DFT results

Formula	Symmetry	Method	Remark	Formation energy [eV/atom]	experiment
Sn2BiTaO6	Pmm2, orthorhombic	rev-vdW-DF2	-	-1.8	-
WPdGe	P-62m, hexagonal	MACE-MPA-0 (machine-learned potential)	-	0.1	-
Bi2Ni4O9	P2_1, monoclinic	PBE+U	-	-1.1	-
SiSbI	P3m1, trigonal	MACE-MPA-0 (machine-learned potential)	doubtful: it includes the strain energy of another functional's geometry	0.1	-
TiSi	Cmmm, orthorhombic	optB88-vdW	-	-0.5	TiSi (Pnma): formation enthalpy = -39.2 kcal/mol (298 K)
Y2CoNi11P7	Pm, monoclinic	GGA-PBE	-	-0.8	-
InGa7P5As3	Cm, monoclinic	PET-OMAD-S (machine-learned potential)	-	-0.3	-
NbWSi4	Amm2, orthorhombic	PET-OMat-S (machine-learned potential)	-	-0.2	-
MgZnSnO4	Imma, orthorhombic	GGA-PBEsol	-	-1.9	-
FePtSb	P-62m, hexagonal	SevenNet-l3i5 (machine-learned potential)	-	0.0	-
ZrTaNb2N4	R-3m, rhombohedral	GGA-PBEsol	-	-1.4	-
AgIn5Se8	F-43m, cubic	GGA-PBEsol	-	-0.5	-
AuInO2	R-3m, rhombohedral	GGA-PBEsol	-	-1.0	-
TaW2Mo	Pmmm, orthorhombic	GGA-PBEsol	-	-0.1	-
Si2GeSn	Pmm2, orthorhombic	GGA-PBE	-	0.1	-
NbMo2CrN4	P-3m1	MACE-MPA-0 (machine-learned potential)	-	-0.6	-